## uranium iron boride UFe₃B₂ in No. 191
DFT-r2SCAN results
magnetization M: 0.20 μ_B/atom

## C₁₃H₉NO₆ in No. 2
r2SCAN+rVV10 results
2p-projected electron count per C site in the occupied bands: 2.6
occupied C 2p band centre relative to the VBM: -5.13 eV
1s-projected electron count per H site in the occupied bands: 0.6
occupied H 1s band centre relative to the VBM: -5.60 eV
2p-projected electron count per O site in the occupied bands: 4.4
occupied O 2p band centre relative to the VBM: -3.95 eV

## LiNbAs₂O₇ in No. 1
DFT-r2SCAN results
4d-projected electron count per Nb site in the occupied bands: 2.6
occupied Nb 4d band centre relative to the VBM: -3.69 eV
4s-projected electron count per As site in the occupied bands: 0.9
occupied As 4s band centre relative to the VBM: -7.16 eV
4p-projected electron count per As site in the occupied bands: 1.4
occupied As 4p band centre relative to the VBM: -4.36 eV

## intermetallic Cr₂Rh₃Ir₃ in No. 187
DFT-r2SCAN results
N(EF): 0.89 per eV per atom